Calculated properties

Formula & Symmetry & Case & Method & Result \\
\hline
CaLa$_{3}$In$_{2}$ (001) surface & P4/mmm & - & GGA-PBEsol & γ$_{surf}$ 0.90 J/m2 \\
ZnSn$_{2}$Cl$_{6}$ & C2/c & - & r²SCAN & V/N 28.3 Å³/atom \\
KNaMo$_{2}$O$_{4}$ & C2/m & - & r2SCAN+U & ΔH$_{f}$ -1.92 eV atom⁻¹ \\
BeB$_{2}$O$_{4}$ & R$\bar{3}$ & temperature: 300 & r²SCAN & lattice contribution to the thermal conductivity at 300 K, maximized over direction (Boltzmann equation, r2SCAN functional) 125.34 W/m·K; isotopically pure average lattice thermal conductivity at 300 K (r2SCAN, BTE) 95.79 W/m·K; fractional four-phonon contribution to the inverse lifetime of heat-carrying phonons at 300 K from Boltzmann transport theory at the r2SCAN level 1.8 %; Λ$_{50}$ at 300 K (phonon BTE, r2SCAN) 298.0 nm; κ$_{L}$ along a at 300 K (BTE, r2SCAN) 78.47 W/m·K; κ$_{L}$ along b at 300 K (r2SCAN, phonon BTE) 78.47 W/m·K \\